Computed values

1T-SnSe2 (P-3m1), -2.25% uniaxial strain along [1-100]
functional: LDA
remark: doubtful: the gap is so narrow that the bands may be crossed or inverted
computed Eg (direct): 0.913 eV
lab value: unstrained SnSe2 (CdI2 type (C6), P-3m1): smallest direct gap = 1.62 eV (direct transition, optical absorption)

ordered Sn0.0625Si0.4375Ge0.5 (P-4m2, No. 115)
functional: PW91
B0: 70 GPa

ordered AlTe0.25Se0.5S0.25 (P3m1, No. 156)
functional: GW (G₀W₀@PBE)
computed band gap: 1.41 eV

BaMnPAs (I4/mmm, No. 139), at 1 GPa
functional: GGA-PBEsol
total magnetic moment per atom: 0.00 μ_B/atom

HfTi6C2N5 (R3m, No. 160), -2.4% biaxial strain in the (0001) plane
functional: GGA-PBEsol
lattice parameter a: 2.954 Å
c: 52.66 Å
D_calc: 7.005 g/cm³
mean nearest-neighbor separation: 2.102 Å
minimum first-shell distance around Hf: 2.183 Å
maximum first-shell Hf–neighbour separation r_max: 2.194 Å

intermetallic CoPtSn4 (P4/mmm, No. 123)
functional: GGA-PBEsol
D_calc: 9.755 g/cm³
mean nearest-neighbor separation: 2.691 Å
lattice parameter a: 4.422 Å
c: 6.345 Å
mean distance between the platinum site and the 8 closest atoms: 2.768 Å

ordered BaZr0.5Ti0.5Te3 (P-3m1, No. 164)
functional: PET-OMAD-S (machine-learned potential)
formation energy: -1.13 eV per atom

galena (lead(II) sulfide) (Fm-3m, No. 225), +2.4% uniaxial strain along [111]
functional: GGA-PBEsol
energy relative to the unstrained structure: 2.378 meV/atom
σ (uniaxial, tension positive): 1.256 GPa